Computed values

lithium bromide, 2D form by GGA-PBEsol -> ⟨d$_{NN}$⟩ 2.516 Å, vertical distance between the top and bottom atoms 3.076 Å, unit-cell edge length a 4.278 Å
CaCuO$_2$ in Cmcm, on the lattice of SrCuO2 by GGA-PBEsol -> ⟨d$_{NN}$⟩ 2.033 Å, mean bond length between the Ca site and its 7 nearest neighbours 2.580 Å
Be$_3$ZnO$_4$ in I$\bar{4}$2m, +1.5% biaxial strain in the (001) plane, other dimensions held by GGA-PBEsol -> ⟨d$_{NN}$⟩ 1.712 Å, distance from oxygen to the closest atom in its first coordination shell 1.669 Å, first-shell O bond distance (max.) 1.704 Å
LuAl$_3$ in Pm$\bar{3}$m, on the lattice of ScAl3 by GGA-PBE -> ⟨d$_{NN}$⟩ 2.904 Å, mean bond length between the Lu site and its 12 nearest neighbours 2.904 Å
O3-NaScO$_2$ in R$\bar{3}$m, +4.5% biaxial strain in the (0001) plane, other dimensions held by GGA-PBEsol -> ⟨d$_{NN}$⟩ 2.262 Å, distance from scandium to the closest atom in its first coordination shell 2.179 Å, first-shell Sc bond distance (max.) 2.179 Å
hexagonal GST147 in P$\bar{3}$m1, +4.5% shear strain between [11-20] and [0001] by rev-vdW-DF2 -> ⟨d$_{NN}$⟩ 3.008 Å, distance from antimony to the closest atom in its first coordination shell 3.002 Å, first-shell Sb bond distance (max.) 3.198 Å
Bi$_2$Te in P4/nmm, on the lattice of Sb2Te by PBE+D3(BJ) -> ⟨d$_{NN}$⟩ 3.198 Å, mean bond length between the Bi site and its 4 nearest neighbours 3.218 Å
BiSb$_5$Se$_9$, 2D form, +2.4% uniaxial strain in its plane, at right angles to a shortest lattice vector by GGA-PBEsol -> ⟨d$_{NN}$⟩ 2.815 Å, vertical distance between the top and bottom atoms 6.806 Å, distance from selenium to the closest atom in its first coordination shell 2.751 Å, first-shell Se bond distance (max.) 3.013 Å, in-plane strain perpendicular to the loading direction -0.686 %
CoNi$_2$Si$_6$ in I4/mmm, +6.75% shear strain between [001] and [100] by GGA-PBE -> ⟨d$_{NN}$⟩ 2.297 Å, distance from cobalt to the closest atom in its first coordination shell 2.286 Å, first-shell Co bond distance (max.) 2.355 Å
SrMgPt$_6$O$_8$ in Pm$\bar{3}$, on the lattice of CaMgPt6O8 by GGA-PBE -> ⟨d$_{NN}$⟩ 2.121 Å, mean bond length between the Sr site and its 8 nearest neighbours 2.693 Å
RePdAs in P-62m, on the lattice of NiPdAs by GGA-PBE -> ⟨d$_{NN}$⟩ 2.473 Å, mean bond length between the Re site and its 13 nearest neighbours 2.782 Å
SbB$_3$N$_4$ in Imm2, on the lattice of AlB3N4 by r2SCAN+D3(BJ) -> ⟨d$_{NN}$⟩ 1.482 Å, mean bond length between the Sb site and its 3 nearest neighbours 1.809 Å